Simulation summary

formula & space group & case & theory & remark & net spin moment [μB per atom] \\
\hline
VSe2 & R3m & sheet, 3 layers & DFT (LDA) & - & 0.3 \\
CoPt2(001) surface & I4_1/amd & 11.4 Å film & DFT-PBEsol & - & 0.9 \\
silver ferrite (AgFeO2) & - & (001)-oriented film, about 10 Å thick (on the ordered crystal's own axes) & optPBE-vdW & - & 0.5 \\
cobalt(II) fluorosulfate (CoS2O6F2) & P-3 & free-standing 2D crystal, 2 layers & HISS & - & 0.3 \\
MgZn2CoF8 & P-1 & - & DFT (LDA) & - & 0.2 \\
NdIrSi3(100) surface & I4mm & 4.2 Å film & PBEsol+SOC & - & 0.7 \\
L21 ZrCo2Al(110) surface & - & 6.4 Å film & DFT-PBEsol & - & 0.0 \\
CsCo2S2 & I4/mmm & - & DFT (LDA) & - & 0.3 \\
FePt2Ni6(001) surface & C2/m & 21.6 Å film & AM05 & - & 0.8 \\
Mn2Ge(10-10) surface & P6_3/mmc & 3.6 Å film & DFT-HSE06 & - & 2.7 \\
MnFe2Al3 & - & (101)-oriented film, about 8 Å thick ({310} on the underlying cubic axes) & optB86b-vdW & - & 0.7 \\
CrSCl & P3m1 & - & PBEsol+SOC & - & 1.0 \\
MnFe2Ni3 & Amm2 & (010) surface, 6.9 Å film & BEEF-vdW & - & 1.8 \\
YPt2Ni3 & P6/mmm & - & DFT-PBEsol & - & 0.1 \\
VPtSe3Te & Pm & free-standing 2D crystal, 1 layer & r²SCAN+D3(BJ)+SOC & - & 0.2 \\
Co2Pt2Cu & Imm2 & (110) surface, 4.3 Å film & HISS & doubtful: the run may have ended in a false, metastable or unconverged electronic or spin state & 1.0 \\
V2Pt3S3Se7 & Cm & free-standing 2D crystal, 1 layer & rVV10 & - & 0.1 \\
MnFe7(100) surface & I4/mmm & 9.9 Å film & DFT-PBEsol & - & 2.1 \\
V3PtS7Te & R3m & - & LAK & - & 0.3 \\
MoNiB2 & - & (001)-oriented film, about 13 Å thick (on the ordered crystal's own axes), with Co for the outermost Ni & vdW-DF & - & 0.0 \\
Ta2WMn(110) surface & P4/mmm & 4.4 Å film & WC & - & 0.4 \\
FeCoNi8 & P4/m & - & PBEsol+SOC & - & 0.9 \\
Co3Pt4Cu(110) surface & P4/mmm & 3.8 Å film & HISS & doubtful: the cells may be in different spin or electronic states, so their differences needn't come from the stated change & 1.1 \\
CoAgCu & C2/m & - & HSEsol & doubtful: the cells may be in different spin or electronic states, so their differences needn't come from the stated change & 0.7 \\
Cr2Rh5 & - & (001)-oriented film, about 10 Å thick ({11-23} on the underlying hexagonal axes) & N12 & - & 0.2 \\
CoPt & - & (001)-oriented film, about 7 Å thick & r²SCAN+SOC & - & 1.1 \\
NiCu(10-10) surface & P6_3/mmc & 4.3 Å film & DFT (LDA) & - & 0.2 \\
CuFeSb & - & (100)-oriented film, about 8 Å thick & DFT-HSE06 & - & 1.0 \\
FeCo8Ni3(10-10) surface & P-31m & 3.7 Å film & DFT-HSE06 & - & 1.8 \\
Mg2MnGaN4(110) surface & Pmn2_1 & 8.5 Å film & DFT-HSE06 & - & 0.2 \\
Fe8Pt & I4/mmm & (100) surface, 12.8 Å film & vdW-DF2 & - & 2.2 \\
Sr3Rh4Zn2 & - & (001) film, about 8 Å thick (on the ordered crystal's own axes), with Ir for the outermost Rh & LDA (VWN) & - & 0.0 \\